{"formula": "Co2PdNi2", "sg": "I4mm", "case": "(110) surface, 5.3 Å film", "xc": "LDA", "net moment [μB per atom]": 1.06}
{"formula": "orthorhombic dicobalt silicide(001) surface", "case": "7.0 Å slab", "xc": "PBEsol", "net moment [μB per atom]": 0.42}